When a B-on-Si substitution neighboring a B-on-Si substitution in 3C-SiC (in its lowest form at each charge) is calculated with r2SCAN (remark: the pair may not be bound; not checked against measurements), the lowest principal value of the force dipole tensor at defect charge q = -2, Fermi level at the top of the valence band (positive when it dilates the crystal) is -16.9 eV, the intermediate principal value of the elastic dipole tensor (positive = expansive) for charge state -2, Fermi level at the VBM is -16.9 eV and the P_1 in the -2 charge state for E_F = E_v (elastic dipole principal values ordered P_1 ≥ P_2 ≥ P_3, positive for dilatation of the crystal) is -16.5 eV.